Computed values

Q: What does r2SCAN+U give for LiBiCu2F8 (space group I422)?
A: The net magnetic moment is 0.00 μB/atom.